- amorphous gallium zinc oxide with an atomic Ga:Zn ratio of 1:1, O atom (neighbours Ga at 1.83 Å (which has 4 O), Zn at 1.96 Å (4 O), Zn at 2.10 Å (5 O), Zn at 2.19 Å (3 O); 2.8 Å from the defect) at interstitial H (charge -1; as H on metal; nearest metals Zn at 1.6 Å, Zn at 1.6 Å, Ga at 2.7 Å, Ga at 3.0 Å and Ga at 3.4 Å): LAK ΔSCF on r²SCAN geometries (remark: not checked against measurements; a learned potential made the glass; usually not the lowest form at this charge; includes a lasting rearrangement of the glass; without the cell's charged background, about 0.2 eV higher per unit of positive charge) O 1s binding energy relative to the average for oxygen in the defect-free film 0.18 eV